Relaxed structures from a DFT study of a free-standing (0001) film of 6 cation layers cut from wurtzite (P63mc) ZnO; 2×2 cell, with 1 × (OH⁻ added on the positive face and H⁺ added on the negative face) per 36 Å² cell

They can include metastable forms, forms that only their symmetry keeps from distorting, and reference structures, such as a clean host or a free molecule. Many lattices were held, and may come from another functional. Learned potentials proposed many of the starting structures, and made any amorphous part.

A film (2 H, 25 O and 24 Zn atoms), relaxed in r2SCAN+rVV10:
51
Lattice="6.4613 0 0 3.2307 5.5957 0 0 0 30.7" pbc="T T F"
H 6.483 1.881 7.022
O 6.488 1.883 7.988
O 4.858 4.672 8.137
O 3.257 1.898 8.173
O 8.117 4.673 8.172
Zn 3.26 3.75 8.501
Zn 1.717 0.901 8.555
Zn 4.798 0.907 8.564
Zn 6.483 3.839 8.555
O 1.62 0.958 10.615
O 4.893 0.962 10.629
O 6.483 3.727 10.615
O 3.263 3.752 10.66
Zn 3.252 1.887 11.072
Zn 4.873 4.682 11.094
Zn 8.104 4.675 11.073
Zn 6.492 1.886 11.172
O 3.248 1.881 13.16
O 6.495 1.888 13.212
O 4.879 4.685 13.188
O 8.096 4.674 13.161
Zn 4.862 0.945 13.623
Zn 3.255 3.747 13.63
Zn 1.651 0.949 13.68
Zn 6.49 3.757 13.681
O 4.87 0.948 15.668
O 3.254 3.746 15.733
O 1.644 0.954 15.764
O 6.493 3.748 15.764
Zn 3.284 1.875 16.204
Zn 6.461 1.867 16.2
Zn 4.867 4.677 16.209
Zn 8.11 4.706 16.204
O 3.315 1.856 18.272
O 6.437 1.853 18.27
O 4.875 4.681 18.318
O 8.11 4.743 18.272
Zn 1.646 1.001 18.667
Zn 3.219 3.725 18.685
Zn 6.534 3.725 18.667
Zn 4.875 0.951 18.971
O 1.651 0.965 20.732
O 3.26 3.749 20.743
O 6.505 3.747 20.732
Zn 4.884 4.687 20.783
O 4.88 0.954 21.195
Zn 3.177 1.937 21.431
Zn 6.583 1.937 21.426
Zn 8.11 4.583 21.431
O 1.647 2.818 22.715
H 1.644 2.816 23.678

A film (2 H, 25 O and 24 Zn atoms), relaxed in r2SCAN+rVV10:
51
Lattice="6.4613 0 0 3.2307 5.5957 0 0 0 30.6" pbc="T T F"
H 6.457 1.874 7.006
O 6.465 1.878 7.971
O 4.837 4.668 8.126
O 3.236 1.896 8.169
O 8.098 4.669 8.168
Zn 1.695 0.897 8.534
Zn 3.241 3.747 8.494
Zn 6.462 3.834 8.534
Zn 4.776 0.903 8.551
O 1.598 0.954 10.597
O 4.869 0.958 10.617
O 6.461 3.722 10.598
O 3.243 3.749 10.666
Zn 3.229 1.88 11.05
Zn 6.47 1.881 11.147
Zn 4.858 4.681 11.078
Zn 8.078 4.672 11.051
O 3.224 1.874 13.153
O 6.468 1.883 13.185
O 4.865 4.689 13.174
O 8.069 4.673 13.154
Zn 4.842 0.944 13.608
Zn 3.238 3.748 13.585
Zn 1.619 0.952 13.664
Zn 6.466 3.745 13.664
O 4.851 0.952 15.669
O 3.249 3.757 15.691
O 1.6 0.967 15.751
O 6.468 3.726 15.751
Zn 3.248 1.888 16.146
Zn 8.091 4.692 16.145
Zn 6.429 1.865 16.237
Zn 4.859 4.688 16.176
O 3.265 1.883 18.202
O 8.092 4.712 18.201
O 4.897 4.713 18.276
O 6.399 1.849 18.39
Zn 3.241 3.756 18.633
Zn 1.647 1.005 18.685
Zn 6.522 3.752 18.685
Zn 4.76 0.902 18.887
O 3.311 3.798 20.617
O 1.643 1.017 20.819
O 6.528 3.746 20.819
Zn 4.921 4.729 20.865
Zn 6.4 1.852 20.988
O 4.744 0.895 21.07
Zn 3.174 2.043 21.503
Zn 8.183 4.557 21.502
O 2.314 3.223 22.901
H 1.738 2.89 23.594
